Formula & System & Functional & d(Hf–O_phenolic) [angstrom] & Shortest bond distance r(Hf–OH) [angstrom] & Largest Hf–O(hydroxido) bond distance [angstrom] \\
\hline
[Hf(C6H5O)(OH)5]2- (solvent: water) & octahedral, singlet, ligand bound by 1 phenolic O; ligand, in any protonation state: phenolate & B3LYP-D4/C-PCM with no outer waters & 2.135 & 2.100 & 2.114 \\